Simulation summary

[r2SCAN with semicore states] amorphous 5:1:6 indium-gallium-zinc oxide, In atom (bonded to 5 O at 2.00 to 2.39 Å), defect-free, melt-quenched sample 7 (remark: such values missed their lab check, which had only other elements; a learned potential made the glass; the sign means little, as η is near 1): ¹¹⁵In quadrupolar coupling constant C_Q = 431 MHz
[BEEF-vdW on rescaled rev-vdW-DF2 geometries] W(100) with one W atom 1.5 Å below the surface replaced by Al (remark: the same calculation in rev-vdW-DF2 missed its lab check on pure metals): ΔE_sub (Al from Al(s), W to W(s)) = 0.39 eV, impurity segregation energy, E(this site) − E(same site type 4.6 Å deep) = -0.09 eV
[HSE06] Si_C near the 4H-SiC(0001)/Al2O3 interface, 0.5 Å into the 4H-SiC from interface 2, the C face, (000-1), of 4H-SiC against Al2O3, at a site bonded to 1 O + 3 Si, Fermi level at the VBM of 4H-SiC, against Si and graphite (remark: one site in one model; involves a charge that breaks a bond of the interface's own; not checked against measurements): defect formation energy in charge state -2 = 4.08 eV
[harmonic transition-state theory on rev-vdW-DF2] Al(C2H5)3I* → Al(C2H5)3* + I* step on Al-terminated D0₂₃-ZrAl3(110) (remark: this method missed its lab check on barriers; only an estimate, as no saddle converged): base-10 logarithm of the forward reaction rate constant in s⁻¹ at 200 °C = 5.1, base-10 logarithm of the forward reaction rate constant in s⁻¹ at 300 °C = 6.4, base-10 logarithm of the forward reaction rate constant in s⁻¹ at 400 °C = 7.3, log10 of the site-normalized backward rate constant in s⁻¹ at unit coverages, 300 °C = 3.0
[PBE0-D3(BJ) on r2SCAN+rVV10 geometries] a-GeSe2, reaction Se-Se + HBr → Se-Br + H-Se of one molecule with one Se-Se bond, at one typical 2.34 Å bond, attacked Se bonded to 1 Se and 1 Ge, leaving Se bonded to 1 Se and 1 Ge at 102° to the bond (remark: a learned potential made the glass; the highest of 2 saddles; the attacked bond doesn't fully break): calculated band gap Eg at Γ for the transition structure = 2.02 eV
[r2SCAN] AlAs (F-43m) at a substitutional Se doping level of 6.8×10²⁰ cm⁻³ (As-site dopant fraction x = 3.12%), without spin-orbit coupling, periodic arrangement of neutral dopant atoms, undoped bulk r2SCAN cell dimensions (remark: the same calculation in HSE06 missed its lab check): calculated band gap change of the undoped host at the same electron concentration in a jellium background = -0.010 eV, m*_opt (undoped host + jellium, same electron concentration) = 0.408 mₑ, unscreened free-carrier plasma energy of the undoped crystal with as many electrons and a uniform neutralising background = 1.52 eV
[HSE06] oxygen vacancy near the a-La2O3/a-HfO2 interface, within a-La2O3, 5.7 Å beyond interface 1, first shell of 4 La (remark: one site in one model; shallow levels aren't counted; the defect moves or rebonds away from this site; includes a wider rearrangement of the stack; a charge that is stable in HSE06 wasn't tried in r2SCAN; a lower structure may be missing): equilibrium trap charge state with EF at Ev of a-La2O3 = 2 e, q(EF = E_CBM), a-La2O3 = -2 e
[r2SCAN] hexagonal AlNTi2 in P63/mmc, MAX phase, uniaxial tension along [2-1-10], all other stress components relaxed: initial modulus of elasticity = 304 GPa
[r2SCAN + T-matrix and Boltzmann transport] beta-Ga2O3 in C2/m, Si on O's site, threefold (two tetrahedral Ga neighbors) O site, neutral, Si relaxed off the site, averaged over directions (remark: this method missed its lab check): defect density threshold for 10% suppression of κph at T = 300 K = 3.3e+19 cm⁻³, defect density threshold for 50% suppression of κph at T = 300 K = 6.3e+20 cm⁻³
[harmonic transition-state theory on rev-vdW-DF2] the reaction cyclo[CCCHCHCHCH]* → CCHCHCHCHC* on Si/Ti-terminated C54-TiSi2(131) (axes a < b < c) (remark: this method missed its lab check on barriers; a much lower path may exist): base-10 logarithm of the forward reaction rate constant in s⁻¹ at 200 °C = -2.0, base-10 logarithm of the forward reaction rate constant in s⁻¹ at 300 °C = 0.8, base-10 logarithm of the forward reaction rate constant in s⁻¹ at 400 °C = 2.9, log10 of the reverse rate constant in s⁻¹ at 300 °C = 4.7
[r2SCAN+rVV10//rev-vdW-DF2] SiCl2SiCl3* → SiCl3* + SiCl2* on the Si-terminated HfSi(210) surface (b < c < a) (remark: not checked against measurements): ΔE of reaction with adsorbates at infinite separation = -0.65 eV
[optB88-vdW on rev-vdW-DF2 geometries] clean RuAl(110) surface, ordered monolayer of the thiol C8H18S (R-SH → RS* + ½ H2, R = octyl), 5.32 molecules/nm², 2 per cell (remark: not checked against measurements; r2SCAN+rVV10's magnetism here may be an artefact; noisy by about 0.05 eV): WF of the uncoated surface = 4.91 eV